DFT results

triclinic VMnBiO₅ (P-1, no. 2) / r²SCAN+U / electron effective mass at 4° from the c axis 1.4 m₀ / effective electron mass at 8° to the b* axis 6.2 m₀ / m_e* at 14° from a 12 m₀
triclinic V₂ZnCaO₆ (P-1, no. 2) / r²SCAN+U / m_e* at 2° from a 2.5 m₀ / electron effective mass at 16° from the c axis 14 m₀ / effective electron mass at 7° to the b* axis 20 m₀
triclinic GdSc₃B₄O₁₂ (P-1, no. 2) / r2SCAN / electron effective mass m_e* at 24° to [11−1] 1.9 m₀ / electron effective mass m_e* at 12° to [101] 2.2 m₀ / electron effective mass m_e* at 25° to [1−1−1] 2.4 m₀
BeIn2Se4 (I-42m) / r²SCAN+rVV10 / electron effective mass in the ab plane 0.15 m₀ / effective mass of electrons along the crystallographic c axis 0.28 m₀
K4Nb2O7 (C2/m) / r2SCAN / electron effective mass along b 0.59 m₀ / electron effective mass m_e* at 11° to [101] 0.64 m₀ / electron effective mass m_e* at 12° to [10−1] 0.75 m₀
Na2LiIrCl6 (R3) / r2SCAN / electron effective mass in the ab plane 9.2 m₀ / effective mass of electrons along the crystallographic c axis 6.9 m₀
Bi2AlSe2BrCl4 (P-1) / r²SCAN+rVV10 / electron effective mass along b 0.14 m₀ / conduction-band effective mass 11° off the bc-plane normal 0.27 m₀ / conduction-band effective mass normal to the (001) plane 9.2 m₀
monoclinic C₈H₁₈N₄O₃ (C2/c, no. 15) / r²SCAN+rVV10 / m_e* at 4° from a 0.79 m₀ / electron effective mass along b 1.7 m₀ / effective electron mass at 4° to the ab-plane normal 2.2 m₀
monoclinic PuHgLiO₅ (C2/c, no. 15) / r2SCAN / electron effective mass m_e* at 4° to [101] 1.8 m₀ / electron effective mass m_e* at 15° to [10−1] 7.0 m₀
trigonal IrHfYO₆ (P-31c, no. 163) / r2SCAN / electron effective mass in the ab plane 3.6 m₀
trigonal RuTiCl₆ (P31m, no. 157) / r²SCAN+U+rVV10 / electron effective mass in the ab plane 13 m₀ / effective mass of electrons along the crystallographic c axis 1.4 m₀
rhombohedral ZrNd₃Na₃Se₈ (R-3m, no. 166) / r²SCAN+rVV10 / electron effective mass in the ab plane 0.48 m₀ / effective mass of electrons along the crystallographic c axis 1.9 m₀